Calculated properties

1. Na2Ti2As2O (I4/mmm): r²SCAN largest atomic moment 0.49 μB, magnetisation 0.00 T, lead of parallel spins over the best other order -20 meV per magnetic atom